First-principles data

Compound & Symmetry & Method & Result \\
\hline
CuW₂Ta₂ & I4/mmm & PET-OMat-S (machine-learned potential) & isotropic shear modulus μ (Hill approximation) 71.51 GPa; Hill-averaged Young's modulus 193.8 GPa; C11 309.5 GPa; C12 195.2 GPa; C13 188.0 GPa; C33 260.6 GPa \\
In4Al3As4Sb3 & R3m & PET-OMAD-S (machine-learned potential) & isotropic shear modulus μ (Hill approximation) 23.26 GPa; Hill-averaged Young's modulus 60.60 GPa; C11 84.65 GPa; C12 33.68 GPa; C13 31.62 GPa; C33 98.36 GPa \\
vacancy-ordered double perovskite Cs₂TeI₆ & - & CHGNet 0.3.0 (machine-learned potential) & isotropic shear modulus μ (Hill approximation) 2.02 GPa; Hill-averaged Young's modulus 5.73 GPa; C11 13.78 GPa; C12 10.15 GPa; C44 2.18 GPa; Poisson's ratio (Voigt–Reuss–Hill average) 0.416 \\
PbCs₂Cl₅Br & I4mm & DFT-PBEsol & isotropic shear modulus μ (Hill approximation) 6.08 GPa; Hill-averaged Young's modulus 15.48 GPa; C11 20.07 GPa; C12 5.49 GPa; C13 8.66 GPa \\